CaB2SiO6 in R-3; r²SCAN; conduction-band effective mass 2.09 m₀
GePtO4 in I4_1md, #109; r2SCAN-L; conduction-band effective mass 0.46 m₀
Ba4BiCl5 in Immm, #71; r²SCAN; conduction-band effective mass 0.45 m₀
MgWO4 in Cmcm; SCAN (remark: doubtful); conduction-band effective mass 3.61 m₀
RbLi2BN2 in I4/mmm; r²SCAN; conduction-band effective mass 0.53 m₀
Ba4MgTe5 in R-3m, #166; LDA; conduction-band effective mass 0.30 m₀
LiYTe2 in R3m; r2SCAN+D3(BJ); conduction-band effective mass 2.56 m₀
Ca2BrF3 in Pn-3m, #224; HSE; conduction-band effective mass 0.52 m₀
Cd2Be2SSe3 in P3m1; rMS-RPBEl; conduction-band effective mass 0.19 m₀
Pb2Mg2S3Se in Pmm2; HISS+SOC; conduction-band effective mass 0.48 m₀
ordered CdAs0.75P1.25 in P2, #3; LDA; conduction-band effective mass 0.26 m₀
RbGeSbBr6 in P312, #149; r²SCAN; conduction-band effective mass 0.68 m₀
Cs3RbTeHI in I4mm, #107; rMGGAC; conduction-band effective mass 0.45 m₀
Sr4P2ClBr in P2/m, #10; r2SCAN+D3(BJ)-ATM (remark: doubtful); conduction-band effective mass 0.45 m₀
Ba2SrAl2As4 in C2/m, #12; r²SCAN; conduction-band effective mass 0.32 m₀
AgGaGeSe4 in I-4, #82; r2SCAN+D3(BJ)-ATM; conduction-band effective mass 0.18 m₀
MgAs3P in Pc, #7; r²SCAN; conduction-band effective mass 0.34 m₀
SnSeS4 in P2/m, #10; r2SCAN+rVV10+SOC (remark: doubtful); conduction-band effective mass 0.39 m₀
ZnPb3O4 in Pmm2, #25; rVV10; conduction-band effective mass 0.80 m₀
RbSnSb in R3m; GGA-PBEsol (remark: doubtful: the gap is so narrow that the bands may be inverted); conduction-band effective mass 0.07 m₀
Ba3MgO4 in Pm-3m, #221; GGA-PBEsol; conduction-band effective mass 0.25 m₀
Ga2AlN2P in Imm2, #44; rMGGAC; conduction-band effective mass 0.35 m₀
LuInOSe2 in P4/nmm, #129; r2SCAN+D3(BJ)-ATM (remark: doubtful); conduction-band effective mass 0.17 m₀
BaHfPb2O6 in P4mm, #99; mBJ; conduction-band effective mass 0.25 m₀